YAlN2 (R3m)
functional: r²SCAN
computed VBM–CBM gap: 2.24 eV

HfTiTe₄ (hafnium titanium telluride), point defect V_Hf⁰ in a sheet, 36-site supercell
functional: r2SCAN+D3(BJ)
workfunction: 5.14 eV

alpha-gallium oxide, point defect V_O⁰, 40-site supercell, μ_O at the O-rich limit
functional: LDA
remark: doubtful: it includes the strain energy of another functional's geometry
formation energy: 5.33 eV

W-Pb compound WPb₂ (No. 180), (0001) surface plane, film 7.6 angstroms in thickness
functional: PBE
workfunction: 4.17 eV

NbReSi (niobium rhenium silicide) (No. 189)
functional: MACE-MPA-0 (machine-learned potential)
volume: 15.0 Å3/atom

InAlSb2 (R3m), (11-20) surface, 11.4 Å film
functional: LDA
EA: 4.32 eV

SnSiGe2 (R3m), (11-20) surface, 4.2 Å film, hydrogen-capped
functional: LDA
VBM depth below vacuum: 4.91 eV

Ta₂Nb₂AsP₃ (No. 8)
functional: PBEsol
formation energy: -0.97 eV atom⁻¹

GeSi5N8 (Pm), neutral Si-on-N antisite (site 8 of 8), 28-atom cell
functional: PBE0
remark: doubtful
computed widest band gap in the vicinity of the Fermi level: 2.208 eV

4H-niobium diselenide (No. 187), point defect V_Se⁰ (site 3 of 4), 36-site supercell
functional: LDA
remark: doubtful
density of states within about 0.4 eV of the Fermi energy: 0.688 states/eV per atom

layered lithium cobalt oxide (No. 166)
functional: HSE06
computed VBM–CBM gap: 4.19 eV

WMo₃C₄ (tungsten molybdenum carbide) (No. 194), point defect S_C (next to 6 Mo), 1 out of 16
functional: r²SCAN
density of states within about 0.4 eV of the Fermi energy: 0.311 states/eV per atom

calcium bromide, free-standing 2D crystal
functional: PBE+D3(BJ)
EA: 2.80 eV

Ba₂Ti₆O₁₃ (barium titanium oxide) (No. 12), point defect Cl_O (site 1 of 7), dopant: Cl, 3.85%
functional: PBE
a-axis length: 15.40 Å
lattice constant b: 3.967 Å
unit-cell edge length c: 9.283 Å
average distance from the dopant site to its 2 nearest neighbors: 2.401 Å
relative variation of the volume per atom: 3.284 %

L10 NiPt (P4/mmm), (110) surface, 15.4 Å film
functional: PBE
surface formation energy: 2.02 J/m²

YMn₆Sn₂Ge₄ (yttrium manganese tin germanide) (No. 187)
functional: PBEsol
remark: doubtful: it includes the strain energy of another functional's geometry
formation energy: -0.23 eV atom⁻¹